Computed values

Q: What does RPBE on r²SCAN geometries give for In impurity in cubic HfC [No. 225] (chemical potentials bounded by the elemental phases or spontaneous vacancy formation, competing compounds not considered) (remark: the same calculation in r2SCAN missed its lab check)?
A: The equilibrium E_a for C-vacancy-assisted diffusion from the ground-state site, Hf-rich is 3.44 eV and the Q (V_C mechanism, equilibrium, C-rich, from the most stable site) is 6.80 eV.

Q: What does r2SCAN give for dissolved Os in ZrC [Fm-3m] (rich limits set by the pure elements or spontaneous vacancies, ignoring other compounds) (remark: this method missed its lab check)?
A: The equilibrium E_a for C-vacancy-assisted diffusion from the ground-state site, Zr-rich is 4.28 eV and the Q (V_C mechanism, equilibrium, C-rich, from the most stable site) is 7.71 eV.